PBEsol ΔSCF on r²SCAN+rVV10 geometries run on clean W(110) surface, C atom (bonded to H, N and C, and to W of the surface; one of 2 alike) of intact adsorbed imidazole, adsorbed at an areal density of 0.88/nm² (remark: not checked against measurements) finished: core-level C 1s binding-energy shift (relative to C bonded to H, C and N in gaseous imidazole, 1.37 and 1.37 Å from its heavy neighbours, after adding the adsorbate-free surface's work function) = -1.20 eV